First-principles data

* Ti5B2Se [#140]: DFT-LDA density of states within about 0.4 eV of the Fermi energy 1.064 states/eV per atom
* NiSn2F6 [#147], ultrathin sheet, 2 layers: HISS calculated bandgap 5.53 eV
* Cu3O [P-31m]: r²SCAN calculated density 8.008 g/cm³, average nearest-neighbour interatomic distance 2.057 Å, lattice parameter a 4.729 Å, unit-cell parameter c 4.424 Å, mean bond length at the Cu site for 2-fold coordination 2.057 Å
* Al6P3AsSb2 [Pm], neutral P vacancy (site 1 of 3), 24-atom cell: r²SCAN calculated occupied-unoccupied gap 0.000 eV
* Y2TeSe [P4mm], (110) surface, 11.6 Å film: HSE electron work function 2.99 eV
* Zr3Nb3GeSi2 [#189]: r²SCAN ΔEf -0.53 eV per atom
* BiIn2IrO8 [#65]: mBEEF (remark: not the ground state) magnetic moment 0.16 Bohr magnetons per atom
* ordered Ga0.8Al0.2Sb [#82], (1 0 0) surface, 9.7 Å film: HISS (remark: doubtful: it includes the strain energy of another functional's geometry) surface energy γ 0.89 J m-2
* W2TiMoS8 [Pmm2], As substituting for S (next to 2 Mo and 1 W), 1 in 32: GFN1-xTB (tight binding) density of states within about 0.4 eV of the Fermi energy 0.559 states/eV per atom
* LaScNi2Ga2 [P-3m1]: PET-OMat-S (machine-learned potential) shear modulus (VRH average) 25.71 GPa, E_VRH 70.13 GPa, elastic stiffness constant C11 150.1 GPa, elastic stiffness constant C12 85.98 GPa, elastic stiffness constant C13 53.20 GPa, elastic stiffness constant C33 109.3 GPa
* CaSr2O3 [#164]: GGA-PBEsol (remark: without LO-TO splitting) highest Γ-point phonon frequency 466 cm^-1
* rhombohedral KO3I [R3m]: PBEsol+D3(BJ) (remark: doubtful: it includes the strain energy of another functional's geometry) ΔEf -0.97 eV per atom [lab value: KO3I (P1): formation enthalpy = -121.7 kcal/mol]